Within DD-RSH-CAM with spin-orbit coupling, CdZn2Te3 (Cc) is found to have a calculated energy band gap of 2.2 eV.
Sr7Zr(BO3)6 (R-3) was studied in HSE06, where its calculated energy band gap equals 5.9 eV.
Within r2SCAN, BaCa2Cl6 (P-31m) is found to have a calculated energy band gap of 6.3 eV.
Within DD-r2SCANH, zinc-blende BP (F-43m) is found to have a calculated energy band gap of 2.0 eV. Measurements on BP (F-43m) find a band gap of 2.0 eV (298 K).
C6H6O8N4 (P21/c) was studied in r2SCAN+rVV10, where its calculated energy band gap equals 4.6 eV.
Within HSE06, LaCuNb2O7 (I-4m2) is found to have a calculated energy band gap of 0.8 eV.
Within r2SCAN, Hf2Co (I4/mcm) is found to have a calculated energy band gap of 0.0 eV. When Hf2Co (E9_3, Fd-3m) is measured, the band gap is 0 eV (a metal, no gap).
Within r2SCAN+rVV10, aluminum arsenate (AlAsO4) (I-4) is found to have a calculated energy band gap of 5.3 eV.